Simulation summary

r²SCAN+rVV10 on r²SCAN geometries run on Ir (iridium) [Fm-3m, No. 225], cleavage fracture on a (111) plane decorated with Cr_Ir substitutional defects, Γ_Cr = 3.91 nm⁻² (1 per 4 primitive 2D cells), cell charge q = 0, cleaved between atomic planes spaced by 2.22 Å (remark: not checked against measurements; r2SCAN probably overstates the clean faces' magnetism) finished: change in the rigid work of separation per Cr atom (from the pure crystal's) = 0.29 eV, peak traction (in rigid separation, estimated at r2SCAN's peak opening) = 44.9 GPa, relative change in the peak traction (from the pure crystal's, estimated at r2SCAN's peak opening) = -0.4 %
r2SCAN meta-GGA run on CoSi2 [Fm-3m], cleavage through a sheet of Cr on Co sites in the (111) plane, fluorite-type structure, 2.05 Cr per nm² or 1 per 4 primitive cells of the plane, neutral cell, cut between atomic planes 1.53 Å apart, with Si outermost on both sides (remark: not checked against measurements) finished: change in the rigid work of separation per Cr atom (from the pure crystal's) = -0.43 eV, peak traction (in rigid separation) = 29.7 GPa, relative change in the peak traction (from the pure crystal's) = -3.2 %